Calculated properties

With HSE06 on r²SCAN geometries, we obtain for a Zn atom (bonded to 4 O at 1.94 to 2.03 Å) (the lower in coupling of 2 such) in amorphous gallium zinc oxide with an atomic Ga:Zn ratio of 1:5 (quenched structure 7, no defects) (remark: such values missed their lab check; a learned potential made the glass) a zinc-67 quadrupolar coupling C_Q of 16.4 MHz.
With HSE, we obtain for a Si vacancy defect paired with As replacing Si in 4H-carborundum (both on k sites of Si, spin moment 2 μB in charge state -1 and 1 μB in charge state -2) (remark: the spin is unsure; such barriers missed their lab check, and real ones can be far lower) a Marcus barrier for conduction-band electron capture by the -1 charge state of 0.18 eV.
With r²SCAN, we obtain for interstitial O in Nb$_4$N$_3$ in I4/mmm (energetically preferred kick-out site, O on the N site with the N atom pushed off-lattice, O coordinated by 6 Nb, O$_2$ molecule as O source) (remark: not checked against measurements; the lowest interstitial has a host atom off its site, which may take a high barrier to reach; in the undisturbed crystal it would dissolve less, bind to vacancies more strongly and perhaps move faster) an energy of solution ΔE$_{sol}$ (ZPE not included) of -2.65 eV and a solution energy E$_{sol}$ including zero-point energy of -2.63 eV.
Calculations on an O atom (neighbours Ga at 1.97 Å (which has 6 O), In at 2.09 Å (4 O), In at 2.09 Å (5 O); 3.55 Å from the defect) at an O vacancy holding one H (charge -1; as H on metal; the missing O was bonded to 1 In, 1 Ga and 2 Zn; nearest metals Ga at 1.7 Å, Zn at 1.9 Å, Zn at 1.9 Å, In at 2.6 Å and Ga at 3.2 Å) in amorphous indium gallium zinc oxide with an atomic ratio of In:Ga:Zn = 4:2:3 with HSE06 ΔSCF on r²SCAN geometries (remark: not checked against measurements; a learned potential made the glass; metals trap two of the electrons, and in HSE06 such forms are almost never as stable as charge +1; without the cell's charged background, about 0.2 eV higher per unit of positive charge) yield an oxygen 1s core-level binding energy minus its mean value in the film without defects of -0.36 eV.